DFT results

Ru at the Σ5 (001) twist boundary in face-centred cubic Ir, one segregated atom for every 0.74 nm² of boundary; RPBE (remark: the same calculation in r2SCAN missed its lab check); segregation energy from a substitutional site in bulk Ir (negative if bound) (most stable site) -0.04 eV